DFT results

HSE06 (on a learned potential's structures, which DFT didn't relax again where its forces were small, with any size correction from that potential's own relaxations, and in HSEsol's lattice) run on Ga1 Li1 Se4 Si1 (#82), ion: Li, by: interstitial, directions: 1 finished: HSE06 migration barrier of interstitial Li along the lowest-energy path = 0.4 eV